Computed values

wurtzite GaN, substitutional Cu impurity at the Ga site, charge 0, spin 1, about Cs symmetry, nucleus: Ga with 4 N at 1.94 to 1.95 Å, 3.23 Å from the atom with the most spin, mean of 2 alike | PBEsol on HSE06 geometries | e²qQ/h for ⁶⁹Ga: -3.69 MHz | integrated spin magnetization in the atom's Voronoi volume: 0.002 electrons